low-density a-InGaZnO4 model with ρ = 5.24 g·cm⁻³, O atom (neighbours Ga at 1.84 Å (which has 4 O), Zn at 1.91 Å (4 O), Zn at 1.97 Å (5 O), In at 2.63 Å (4 O); H at 2.05 Å; 2.05 Å from the defect) at an O vacancy holding one H (charge -1; as H on metal; the missing O was bonded to 1 In, 2 Ga and 1 Zn; nearest metals Zn at 1.6 Å, In at 2.0 Å, Ga at 2.3 Å, In at 3.2 Å and Ga at 3.4 Å) by LAK ΔSCF on r2SCAN geometries (remark: not checked against measurements; a learned potential made the glass; it may ionize in a larger cell; metals trap two of the electrons, and in HSE06 such forms are almost never as stable as charge +1; without the cell's charged background, about 0.2 eV higher per unit of positive charge) → ΔBE(O 1s) relative to the O mean in the defect-free film -0.52 eV